compound; symmetry; method; remark; formation energy per atom [eV atom⁻¹]; lab value
NaAgGa2Te4; I-4; MACE-MPA-0 (machine-learned potential); -; -0.45; -
Pd₂ZrMg; Fm3̄m; r2SCAN+D3(BJ)-ATM; -; -0.71; -
Al3As2Sb; P63mc; WC; doubtful: it includes the strain energy of another functional's geometry; -0.31; -
MgGeO3; Cm; DFT-LDA; doubtful: it includes the strain energy of another functional's geometry; -2.28; MgGeO3 (phase not stated): formation enthalpy -1208.3 kJ/mol (298 K)